1. bixbyite In₂O₃, Fe replacing In (Fe_In), S₆ In site, q = 0, 5 unpaired spins: r²SCAN + T-matrix and Boltzmann transport (remark: this method missed its lab check; leaves out scattering by the defect's spin or reorientation) threshold defect concentration (lowering the lattice thermal conductivity at 300 K by 10%) 4e+20 cm⁻³
2. Ge, Mg interstitial (Mgᵢ), +2 charge state, excluding phonon scattering by free carriers: PBEsol (partly with r²SCAN force constants) + T-matrix and Boltzmann transport (remark: the same calculation in r2SCAN missed its lab check on dopants that give free carriers; the host's gap nearly or wholly closes in this functional) threshold defect concentration (lowering the lattice thermal conductivity at 300 K by 10%) 4.5e+19 cm⁻³
3. MgO (space group Fm-3m), Se on O's site, neutral: PBEsol (partly with r²SCAN force constants) + T-matrix and Boltzmann transport (remark: the same calculation in r2SCAN missed its lab check) threshold defect concentration (lowering the lattice thermal conductivity at 300 K by 10%) 1.7e+19 cm⁻³, threshold defect concentration (lowering the lattice thermal conductivity at 300 K by 50%) 2.9e+20 cm⁻³
4. InP, Y replacing In (Y_In), charge state q = 0: HSE06 (partly with r²SCAN force constants) + T-matrix and Boltzmann transport (remark: the same calculation in r2SCAN missed its lab check) threshold defect concentration (lowering the lattice thermal conductivity at 300 K by 10%) 3e+18 cm⁻³, threshold defect concentration (lowering the lattice thermal conductivity at 300 K by 50%) 5.9e+19 cm⁻³
5. α-Al2O3 (space group R-3c), Au on Al's site, charge -2, Au relaxed off the site, no free-carrier scattering, averaged over directions: HSE06 (partly with r²SCAN force constants) + T-matrix and Boltzmann transport (remark: the same calculation in r2SCAN missed its lab check on dopants that give free carriers; the defect's scattering is probably a little low) threshold defect concentration (lowering the lattice thermal conductivity at 300 K by 10%) 1.1e+19 cm⁻³, threshold defect concentration (lowering the lattice thermal conductivity at 300 K by 50%) 1.9e+20 cm⁻³
6. monoclinic HfO₂, Ta replacing Hf (Ta_Hf), q = +1, without phonon-carrier scattering, orientational average: HSE06 (partly with r²SCAN force constants) + T-matrix and Boltzmann transport (remark: the same calculation in r2SCAN missed its lab check on dopants that give free carriers; the defect's scattering is probably a little low; the change in the bonds probably reaches beyond the atoms calculated; the host's anharmonic force constants fit less well than usual) threshold defect concentration (lowering the lattice thermal conductivity at 300 K by 10%) 6e+20 cm⁻³
7. C (space group Fd-3m), Au on C's site, charge -1, 2 unpaired electrons, no free-carrier scattering: r²SCAN + T-matrix and Boltzmann transport (remark: this method missed its lab check on dopants that give free carriers; leaves out scattering by the defect's spin or reorientation; rough, as its spin state depends on the k-points) threshold defect concentration (lowering the lattice thermal conductivity at 300 K by 10%) 3.1e+17 cm⁻³, threshold defect concentration (lowering the lattice thermal conductivity at 300 K by 50%) 8.9e+18 cm⁻³
8. zinc-blende GaAs (space group F-43m), O on As's site, charge -1, O relaxed off the site, no free-carrier scattering: HSE06 (partly with r²SCAN force constants) + T-matrix and Boltzmann transport (remark: the same calculation in r2SCAN missed its lab check on dopants that give free carriers; the defect's scattering is probably a little low; from a small supercell, whose images affect the defect strongly) threshold defect concentration (lowering the lattice thermal conductivity at 300 K by 10%) 2.5e+18 cm⁻³, threshold defect concentration (lowering the lattice thermal conductivity at 300 K by 50%) 4e+19 cm⁻³
9. c-BP, Al replacing B (Al_B), charge state q = 0: HSE06 (partly with r²SCAN force constants) + T-matrix and Boltzmann transport (remark: the same calculation in r2SCAN missed its lab check) threshold defect concentration (lowering the lattice thermal conductivity at 300 K by 10%) 3.1e+18 cm⁻³, threshold defect concentration (lowering the lattice thermal conductivity at 300 K by 50%) 7.2e+19 cm⁻³
10. 3C-SiC, In replacing C (In_C), net charge: +2, unpaired electrons: 3, free-carrier scattering omitted: HSE06 (partly with r²SCAN force constants) + T-matrix and Boltzmann transport (remark: the same calculation in r2SCAN missed its lab check on dopants that give free carriers; the defect's scattering is probably a little low; leaves out scattering by the defect's spin or reorientation; may not be converged in the phonon mesh; from a small supercell, whose images affect the defect strongly) threshold defect concentration (lowering the lattice thermal conductivity at 300 K by 10%) 3e+18 cm⁻³, threshold defect concentration (lowering the lattice thermal conductivity at 300 K by 50%) 4.2e+19 cm⁻³
11. AlN, Si interstitial (Siᵢ), q = +2, without phonon-carrier scattering, orientational average: r²SCAN + T-matrix and Boltzmann transport (remark: this method missed its lab check on dopants that give free carriers; the defect's scattering is probably a little low; rough, as a distortion around the defect is nearly unstable) threshold defect concentration (lowering the lattice thermal conductivity at 300 K by 10%) 3e+18 cm⁻³, threshold defect concentration (lowering the lattice thermal conductivity at 300 K by 50%) 4.3e+19 cm⁻³
12. zinc-blende BAs, Na interstitial (Naᵢ), +1 charge state, excluding phonon scattering by free carriers: PBEsol (partly with r²SCAN force constants) + T-matrix and Boltzmann transport (remark: the same calculation in r2SCAN missed its lab check on dopants that give free carriers) threshold defect concentration (lowering the lattice thermal conductivity at 300 K by 10%) 5.4e+17 cm⁻³, threshold defect concentration (lowering the lattice thermal conductivity at 300 K by 50%) 6.2e+18 cm⁻³
13. zinc-blende GeSi, B replacing Si (B_Si), ordered structure, -1 charge state, electron-phonon scattering neglected: r²SCAN + T-matrix and Boltzmann transport (remark: this method missed its lab check on dopants that give free carriers; the real, disordered material conducts heat much less well) threshold defect concentration (lowering the lattice thermal conductivity at 300 K by 10%) 3.6e+19 cm⁻³, threshold defect concentration (lowering the lattice thermal conductivity at 300 K by 50%) 7.2e+20 cm⁻³
14. ZnInGaO₄ (space group R3m, no. 160), O vacancy, ordered structure, O site coordinated by 1 Ga and 3 Zn, neutral charge state, directionally averaged: PBEsol (partly with r²SCAN force constants) + T-matrix and Boltzmann transport (remark: the same calculation in r2SCAN missed its lab check; the real, disordered material conducts heat much less well; a lower structure may have been missed; this charge state may not be the stable one) threshold defect concentration (lowering the lattice thermal conductivity at 300 K by 10%) 2.1e+19 cm⁻³, threshold defect concentration (lowering the lattice thermal conductivity at 300 K by 50%) 5.2e+20 cm⁻³
15. Si, Ar interstitial (Arᵢ), charge state q = 0: PBEsol (partly with r²SCAN force constants) + T-matrix and Boltzmann transport (remark: the same calculation in r2SCAN missed its lab check) threshold defect concentration (lowering the lattice thermal conductivity at 300 K by 10%) 8.7e+18 cm⁻³, threshold defect concentration (lowering the lattice thermal conductivity at 300 K by 50%) 1.5e+20 cm⁻³
16. wurtzite GaN (space group P63mc), Ta on Ga's site, charge +2, no free-carrier scattering, averaged over directions: PBEsol (partly with r²SCAN force constants) + T-matrix and Boltzmann transport (remark: the same calculation in r2SCAN missed its lab check on dopants that give free carriers; the defect's scattering is probably a little low; from a small supercell, whose images affect the defect strongly) threshold defect concentration (lowering the lattice thermal conductivity at 300 K by 10%) 4.9e+18 cm⁻³, threshold defect concentration (lowering the lattice thermal conductivity at 300 K by 50%) 6.6e+19 cm⁻³
17. zinc-blende AlAs (space group F-43m), P on Al's site, charge +2, no free-carrier scattering: HSE06 (partly with r²SCAN force constants) + T-matrix and Boltzmann transport (remark: the same calculation in r2SCAN missed its lab check on dopants that give free carriers; the defect's scattering is probably a little low) threshold defect concentration (lowering the lattice thermal conductivity at 300 K by 10%) 1.1e+19 cm⁻³, threshold defect concentration (lowering the lattice thermal conductivity at 300 K by 50%) 1.7e+20 cm⁻³
18. α-Ga₂O₃ (space group R3̄c, no. 167), Zn replacing Ga (Zn_Ga), q = -1, without phonon-carrier scattering, orientational average: r²SCAN + T-matrix and Boltzmann transport (remark: this method missed its lab check on dopants that give free carriers; the defect's scattering is probably a little low) threshold defect concentration (lowering the lattice thermal conductivity at 300 K by 10%) 4.5e+20 cm⁻³
19. GaSb, C replacing Sb (C_Sb), -1 charge state, excluding phonon scattering by free carriers: HSE06 (partly with r²SCAN force constants) + T-matrix and Boltzmann transport (remark: the same calculation in r2SCAN missed its lab check on dopants that give free carriers; the defect's scattering is probably a little low) threshold defect concentration (lowering the lattice thermal conductivity at 300 K by 10%) 1.2e+19 cm⁻³, threshold defect concentration (lowering the lattice thermal conductivity at 300 K by 50%) 1.7e+20 cm⁻³
20. ZnO, F interstitial (Fᵢ), q = -1, without phonon-carrier scattering, orientational average: PBEsol (partly with r²SCAN force constants) + T-matrix and Boltzmann transport (remark: the same calculation in r2SCAN missed its lab check on dopants that give free carriers; the defect's scattering is probably a little low) threshold defect concentration (lowering the lattice thermal conductivity at 300 K by 10%) 3.6e+19 cm⁻³, threshold defect concentration (lowering the lattice thermal conductivity at 300 K by 50%) 4.7e+20 cm⁻³
21. c-BN, W replacing B (W_B), charge state q = 0, spin S = 1/2: HSE06 (partly with r²SCAN force constants) + T-matrix and Boltzmann transport (remark: the same calculation in r2SCAN missed its lab check; leaves out scattering by the defect's spin or reorientation; from a small supercell, whose images affect the defect strongly; the force constants are rough) threshold defect concentration (lowering the lattice thermal conductivity at 300 K by 10%) 1.8e+18 cm⁻³, threshold defect concentration (lowering the lattice thermal conductivity at 300 K by 50%) 3.6e+19 cm⁻³
22. ZnSe, Be replacing Zn (Be_Zn), charge state q = 0: r²SCAN + T-matrix and Boltzmann transport (remark: this method missed its lab check; a lower structure may have been missed; this charge state may not be the stable one) threshold defect concentration (lowering the lattice thermal conductivity at 300 K by 10%) 5.9e+19 cm⁻³
23. GaP, S replacing P (S_P), +1 charge state, excluding phonon scattering by free carriers: HSE06 (partly with r²SCAN force constants) + T-matrix and Boltzmann transport (remark: the same calculation in r2SCAN missed its lab check on dopants that give free carriers; the defect's scattering is probably a little low) threshold defect concentration (lowering the lattice thermal conductivity at 300 K by 10%) 3.2e+19 cm⁻³, threshold defect concentration (lowering the lattice thermal conductivity at 300 K by 50%) 4.9e+20 cm⁻³
24. beta-Si₃N₄, P replacing Si (P_Si), q = -1, P relaxed off-site to a vacancy–interstitial-like geometry, no electron–phonon scattering, isotropic average: r²SCAN + T-matrix and Boltzmann transport (remark: this method missed its lab check on dopants that give free carriers; the defect's scattering is probably a little low; this method makes the pure crystal's conductivity far too high; a defect's relative effect may be much too large) threshold defect concentration (lowering the lattice thermal conductivity at 300 K by 10%) 8.9e+18 cm⁻³, threshold defect concentration (lowering the lattice thermal conductivity at 300 K by 50%) 1.4e+20 cm⁻³